According to AM05, BiNi2AsP2 (space group P21, monoclinic) (remark: doubtful: it includes the strain energy of another functional's geometry) has a ΔE_mix vs. Pca21 NiAsP and Pca21 NiBiP of 38.38 meV atom⁻¹.